First-principles data

With r2SCAN+rVV10, we obtain for Pb-doped Ru(0001) with 0.25 ML Pb substituted in the surface layer (remark: the slab's magnetism may be an artefact; the added element's arrangement is assumed) a vacuum work function of 4.32 eV.

With r2SCAN+rVV10, we obtain for the Si₂Cl₆ adsorption complex on OH-covered amorphous InGaZnO₄, with 6.9 OH groups/nm² (molecularly adsorbed at 0.86 per nm²) (remark: not checked against measurements; one small patch, and a learned potential made the glass; the surface is metastable, as it has a lower form; at best metastable, as a reacted form is lower in r2SCAN+rVV10; a bond of the surface opens) a ΔE_ads (negative means binding) of -1.66 eV.

With r2SCAN+rVV10, we obtain for Cl-modified α-quartz SiO₂(0001) with Cl in place of 9.7 OH per nm², on a surface of 9.7 geminal silanols per nm² (surface area of 1.44 nm² per cell) (remark: a rebuilt layer, which a real surface needn't reach) a vacuum level shift relative to the unmodified surface, referenced to the electrostatic potential deep in the slab of 0.38 eV.

With rev-vdW-DF2, we obtain for Zn(N(CH3)2)(C2H5) adsorbed on Mo(110) a nearest surface Mo distance from adsorbate Zn of 2.76 Å, a nearest surface Mo distance from adsorbate N of 2.07 Å, a zinc–carbon bond length in the adsorbate of 1.98 Å, a carbon–carbon bond length in the adsorbate of 1.53 Å, a zinc–nitrogen bond length in the adsorbate of 2.36 Å and a carbon–nitrogen bond length in the adsorbate of 1.47 Å.

Calculations on SiH3(NMe2) adsorbed on fluorinated monoclinic HfO2(001), with 7.6 bridging F per nm² (molecularly adsorbed at 0.95 per nm²) with r2SCAN+rVV10 (remark: one of several forms of this termination; the surface is metastable, as it has a lower form; at best metastable, as a reacted form is lower in r2SCAN+rVV10) yield a minimum N-Hf distance between adsorbate N and surface Hf of 2.41 Å, a largest Δd(Si-N) on adsorption of 0.103 Å, a largest Δd(C-N) on adsorption of 0.041 Å and a largest Δd(Si-H) on adsorption of -0.012 Å.

Calculations on the reaction GeH2(g) + H* → GeH3* (insertion in a surface bond) at a surface Si atom on H-covered Si(110) (1.25 nm² cell) with ωB97M-V//r2SCAN+rVV10 (remark: not checked against measurements) yield an adsorption energy before reaction (negative if bound) of -0.67 eV and a product energy referenced to the separated reactants of -1.94 eV.

Calculations on the Ag impurity on the (111) surface of Cu (space group Fm3̄m) (unreconstructed stepped (332) surface, 11.7 Å wide terraces, close-packed B steps with triangular microfacets, one first-layer Cu at the step bottom replaced by Ag every 7.6 Å along the step) with PBEsol (remark: converged only to about 0.04 eV) yield a work function minus that of the bare surface of 0.05 eV.